non-crystalline In-Ga oxide of metal composition In:Ga = 2:1, In atom (bonded to 6 O; 3.05 Å from the defect) at interstitial H (charge +1; as a hydroxyl; nearest metals Ga at 2.4 Å, In at 2.6 Å, Ga at 2.8 Å, Ga at 2.9 Å and In at 3.0 Å) | HSE06 on r²SCAN geometries (remark: such values missed their lab check, which had only other elements; a learned potential made the glass) | quadrupole coupling C_Q of ¹¹⁵In 236 MHz